DFT results

crystal  symmetry  theory  result
strontium iron oxide Sr$_{2}$Fe$_{2}$O$_{5}$  C2/c  r²SCAN+rVV10  net moment 0.00 μB/atom
potassium copper molybdenum oxide KCuMo$_{2}$O$_{8}$  C2/m  r2SCAN  energy of formation -1.78 eV/atom